Simulation summary

According to HSE06 on r2SCAN geometries, an O atom (bonded to 1 Ga and 2 Zn; 2.89 Å from the defect) at an O vacancy (charge 0; the missing O was bonded to 1 Ga and 2 Zn; nearest metals Ga at 1.5 Å, Zn at 1.7 Å, Zn at 1.9 Å, Ga at 2.7 Å and Ga at 2.7 Å) in amorphous InGaZnO<sub>4</sub> generated with a cooling rate of 270 K/ps (remark: such values missed their lab check; a learned potential made the glass; includes a lasting rearrangement of the glass) has a quadrupole coupling C_Q of ¹⁷O of 6.04 MHz.